wurtzite MgTe (P63mc), -3% uniaxial strain along [11-20], other dimensions held / BLYP / lowest optical phonon at the zone centre (negative if imaginary): 46.04 cm⁻¹
HgI$_4$Mg$_2$ (R$\bar{3}$m, no. 166) / rVV10 / lowest optical phonon at the zone centre (negative if imaginary): 17.64 cm⁻¹
monoclinic TaAlSeCl4 (C2, #5) / r²SCAN / lowest optical phonon at the zone centre (negative if imaginary): -49.00 cm⁻¹
CuGaHg$_2$STe$_3$ (Cm, no. 8), +3.6% biaxial strain in the (001) plane / PET-OMAD-S+D3(BJ) (machine-learned potential) / lowest optical phonon at the zone centre (negative if imaginary): 31.22 cm⁻¹
stannite-type CuInS$_4$Zn$_2$, +2.4% uniaxial strain along [110] / PBEsol+D3(BJ) / lowest optical phonon at the zone centre (negative if imaginary): 65.28 cm⁻¹
Br$_2$GaI (P$\bar{1}$, no. 2), at 2 GPa / LDA / lowest optical phonon at the zone centre (negative if imaginary): 36.84 cm⁻¹
GeNi$_2$ (P6$_3$/mmc, no. 194), -1% biaxial strain in the (0001) plane / r²SCAN / lowest optical phonon at the zone centre (negative if imaginary): 96.65 cm⁻¹
CrVO4-type InO$_4$V, +1.6% uniaxial strain along [100], other dimensions held / r²SCAN / lowest optical phonon at the zone centre (negative if imaginary): 107.7 cm⁻¹ / mean electronic relative permittivity: 3.863 / long-wavelength refractive index (mean over directions): 1.965
GaSrZn$_2$ (R$\bar{3}$m, no. 166) / r²SCAN / lowest optical phonon at the zone centre (negative if imaginary): 25.54 cm⁻¹
AuCaSbSr (F$\bar{4}$3m, no. 216) / MACE-MPA-0 (machine-learned potential) / lowest optical phonon at the zone centre (negative if imaginary): 56.75 cm⁻¹
IO$_2$PbSb (I4mm, no. 107) / PBEsol / lowest optical phonon at the zone centre (negative if imaginary): 62.98 cm⁻¹ / mean lattice thermal conductivity at 300 K: 2.117 W/(m K) / lattice thermal conductivity across the c axis at 300 K: 2.861 W/(m K) / lattice thermal conductivity along the c axis at 300 K: 0.629 W/(m K) / mean lattice thermal conductivity at 300 K with a single isotope of each element: 2.118 W/(m K)
Sr$_4$Zn (I4/m, no. 87) / PBEsol / lowest optical phonon at the zone centre (negative if imaginary): 50.59 cm⁻¹
Ga$_2$In$_2$S$_3$Se (R3m, no. 160), +1% biaxial strain in the (0001) plane / HSE06+D3(BJ) / lowest optical phonon at the zone centre (negative if imaginary): 24.40 cm⁻¹
Ba$_3$MgN$_2$O (P4/mmm, no. 123) / SevenNet-0 (machine-learned potential) / lowest optical phonon at the zone centre (negative if imaginary): -53.98 cm⁻¹
AuI$_2$Rb$_3$ (Immm, no. 71) / PBEsol / lowest optical phonon at the zone centre (negative if imaginary): 30.28 cm⁻¹ / mean electronic relative permittivity: 3.130 / long-wavelength refractive index (mean over directions): 1.769
YPt3P (P4mm), -2% biaxial strain in the (001) plane / HSE06 / lowest optical phonon at the zone centre (negative if imaginary): 81.69 cm⁻¹